The (010) surface of LuNi (Pnma) (8.0 Å slab) was studied in SOGGA, where its work function Φ equals 3.66 eV.

Scandium at the titanium position (ScTi) in ilmenite-type NiTiO₃ (1/8 substitution) was studied in HSE06 (remark: not the ground state), where its calculated largest energy gap near the Fermi level equals 3.399 eV, its calculated energy separation between the highest filled and lowest empty states equals 0.000 eV, its M_tot per cell equals 15 Bohr magnetons and its largest local spin magnetic moment μ_spin equals 1.709 Bohr magnetons.

Within LDA, the (110) surface of Au₃Cu₂Ge (P4/mmm) (8.8 Å slab) (remark: doubtful) is found to have an electronic density of states near the Fermi level (within about 0.2 eV) of 0.272 states/eV per atom.

W substituting for Pt in VPt3 (Pm-3m) (1 in 24) was studied in SOGGA (remark: doubtful: it includes the strain energy of another functional's geometry), where its ΔE_sub equals 0.46 eV.

Within r²SCAN, cadmium at the molybdenum position (CdMo) in MoAl₅ (R-3c) (1/8 substitution) is found to have an electronic density of states near the Fermi level (within about 0.4 eV) of 0.306 states/eV per atom.

Within HSE03+SOC, the (100) surface of Pt₄CuSn (C2/m) (8.8 Å slab) is found to have an electronic density of states near the Fermi level (within about 0.2 eV) of 0.447 states/eV per atom.

Within PBEsol, the (11-20) surface of SrIr₂CuGa₄ (R-3m) (6.3 Å slab) is found to have a surface energy per unit area of 1.13 J/m2.

The (110) surface of Ca₃Mg₂Ga₄ (C2/m) (12.4 Å slab) was studied in BEEF-vdW (remark: doubtful: it includes the strain energy of another functional's geometry), where its surface energy per unit area equals 0.81 J/m2.

The (010) surface of WRu₆Al₅ (Cmmm) (12.7 Å slab) was studied in HSE06, where its work function Φ equals 4.73 eV.

A slab model of the (010) surface of Ag₂AlF₅ (~14 Å thick, indexed on the ordered crystal's axes, outermost F replaced by Br) was studied in PBEsol, where its electron affinity equals 5.84 eV.

Within AM05, the (101) surface of RhPtCu4 (P4/mmm) (10.5 Å film) (remark: doubtful: it includes the strain energy of another functional's geometry) is found to have a surface energy per unit area of 2.32 J/m2.

Within HSE06, Na₂ZnSnS₄ (I-42m) is found to have a volume per atom of 25.0 Å^3/atom.

Within rVV10, Ge₂Bi₂S₅ (P-3m1) is found to have a Hill shear modulus of 27.24 GPa, a VRH-averaged elastic modulus E of 67.66 GPa, an elastic stiffness c11 of 99.50 GPa, an elastic stiffness c12 of 26.94 GPa and an elastic stiffness c13 of 25.55 GPa.

The (100) surface of BaPd2InAl (P4/nmm) (6.8 Å film) was studied in PBEsol, where its electronic density of states near the Fermi level (within about 0.2 eV) equals 0.577 states/eV per atom.

Tellurium at the iodine position (TeI) in AlICl₆ (P2₁) (1/6 substitution) was studied in PBEsol+D3 (remark: doubtful: it includes the strain energy of another functional's geometry), where its ΔE_sub equals -0.20 eV.

Within HSE06, the (11-20) surface of MgLuAlO4 (R3m) (8.4 Å film) is found to have a surface energy per unit area of 1.17 J/m2.

Within r²SCAN, a neutral nitrogen interstitial defect (Nᵢ) in SrIr₄Zn₈ (C2/m) (26-atom simulation cell) is found to have an electronic density of states near the Fermi level (within about 0.4 eV) of 0.387 states/eV per atom.

Within r2SCAN+rVV10, Li substituting for Ti (12-fold site) in Ti5Se4 (I4/m) (1 in 15) is found to have an electronic density of states near the Fermi level (within about 0.4 eV) of 0.680 states/eV per atom.

Al₄GaB₇P₁₂ (Cm) (two solute atoms near each other) was studied in WC (remark: doubtful: it includes the strain energy of another functional's geometry), where its binding energy Eb of the defect pair (negative for attraction) equals -0.509 eV.

A neutral aluminum monovacancy (VAl) (next to 4 As) in In₃Al₃P₂As₄ (C222) (24-atom simulation cell) was studied in HSE06, where its calculated largest energy gap near the Fermi level equals 1.325 eV and its calculated energy separation between the highest filled and lowest empty states equals 0.000 eV.

MgZnSiGeO6 (Cm) was studied in r²SCAN, where its conduction-band effective mass equals 0.32 mₑ.

Within r²SCAN, the (11-20) surface of ordered Ba₀.₅Sr₀.₅PtGa (P-3m1) (4.4 Å slab) is found to have a work function Φ of 2.74 eV.

Within HSE06, the (110) surface of BaSr3Zn2 (P4mm) (5.5 Å film) is found to have a work function Φ of 2.61 eV.

Within PBEsol, the (110) surface of K₂Li₂SnTe₄ (Fmm2) (17.3 Å slab) is found to have an average nearest-neighbor distance of 2.917 Å, a film thickness t from the outermost nuclear positions of 16.32 Å and a minimum interatomic distance of 2.691 Å.

Within HSE06, the (100) surface of La₂Fe₂O₃S₂ (I4/mmm) (7.9 Å slab) (remark: doubtful: it includes the strain energy of another functional's geometry) is found to have a surface energy per unit area of 1.54 J/m2.

Within r2SCAN+SOC, a neutral H interstitial in Sr8AsP5 (I-4) (28-atom cell, from the pure elements) (remark: doubtful: it includes the strain energy of another functional's geometry) is found to have a defect formation energy of -0.66 eV.

Within HSE06, Cd substituting for Ga (4-fold site) in La2Pd4Ga3Si (C222) (1 in 9) is found to have an electronic density of states near the Fermi level (within about 0.4 eV) of 0.447 states/eV per atom.

VRu₄Ge₃ (I4/mmm) was studied in PBEsol (remark: doubtful), where its spin polarization near the Fermi level equals 73.01 %.

Within PBEsol, La2PdGe2 (C2/m) is found to have an electronic density of states near the Fermi level (within about 0.4 eV) of 0.668 states/eV per atom.

Within r²SCAN, Pd substituting for Cu in stannite Cu2CdSiTe4 (I-42m) (1 in 8) is found to have a unit cell dimension a of 6.137 Å, a cell parameter along the c axis of 11.96 Å, an avg. dopant–NN distance (4 neighbors) of 2.627 Å and a relative change in volume per atom of 0.458 %.

Within LDA+U, Zr₂NbVO₈F₂ (Cm) (remark: doubtful: it includes the strain energy of another functional's geometry) is found to have a mixing enthalpy with respect to C2/m ZrVO₄F and C2/m ZrNbO₄F of -4.993 meV per atom.

Within r²SCAN, cerium at the scandium position (CeSc) in 2H-ScCuO₂ (1/8 substitution) is found to have a ΔE_sub of 1.34 eV.